Calculated properties

Compound, Space group, System, Method, Result
ThIrP, P63/mmc, (10-12) surface, RPBE, C adsorption energy (RPBE) 2.13 eV
tetragonal Np3Ni2B2N3 (001) surface, I4/mmm, -, RPBE, C adsorption energy (RPBE) 2.36 eV; RPBE adsorption energy of CH3 0.79 eV; DFT-RPBE adsorption energy of atomic carbon minus that of CH3 1.58 eV
tetragonal Pt2LaGe2 (100) surface, P4/nmm, -, RPBE, C adsorption energy (RPBE) 2.84 eV; RPBE adsorption energy of CH3 0.92 eV; DFT-RPBE adsorption energy of atomic carbon minus that of CH3 1.92 eV
Th2Rh2In, P4/mbm, (201) surface, RPBE, C adsorption energy (RPBE) 2.55 eV
tetragonal PtPd2Hf (111) surface, P4/mmm, -, RPBE, C adsorption energy (RPBE) 3.51 eV
Ni7Sb2, C2/m, (310) surface, RPBE, C adsorption energy (RPBE) 1.77 eV; O adsorption energy (RPBE) 0.30 eV; RPBE adsorption energy difference E_ads(C) − E_ads(O) 1.47 eV
cubic PbCuY (100) surface, F-43m, -, RPBE, C adsorption energy (RPBE) 3.24 eV
orthorhombic iron diantimonide (001) surface, Pnnm, -, RPBE, C adsorption energy (RPBE) 3.28 eV; O adsorption energy (RPBE) 0.25 eV; RPBE adsorption energy difference E_ads(C) − E_ads(O) 3.03 eV
hexagonal IrRh3Sc2 (10-12) surface, P63/mmc, -, RPBE, C adsorption energy (RPBE) 1.48 eV
hexagonal SnPt2Sc (10-12) surface, P63/mmc, -, RPBE, C adsorption energy (RPBE) 2.77 eV; RPBE adsorption energy of CH3 0.72 eV; DFT-RPBE adsorption energy of atomic carbon minus that of CH3 2.04 eV
monoclinic TlPt4As4P2 (110) surface, Cc, -, RPBE, C adsorption energy (RPBE) 3.39 eV; RPBE adsorption energy of CH3 0.00 eV; DFT-RPBE adsorption energy of atomic carbon minus that of CH3 3.39 eV
cubic Ni4MgSm (111) surface, F-43m, -, RPBE, C adsorption energy (RPBE) 1.63 eV; O adsorption energy (RPBE) -1.31 eV; RPBE adsorption energy difference E_ads(C) − E_ads(O) 2.95 eV
hexagonal Rh6ScP4 (20-21) surface, P-6, -, RPBE, C adsorption energy (RPBE) 2.51 eV; O adsorption energy (RPBE) -0.34 eV; RPBE adsorption energy difference E_ads(C) − E_ads(O) 2.85 eV
MnP-type MoAs, Pnma, (101) surface, RPBE, C adsorption energy (RPBE) 2.62 eV; O adsorption energy (RPBE) -0.36 eV; RPBE adsorption energy difference E_ads(C) − E_ads(O) 2.98 eV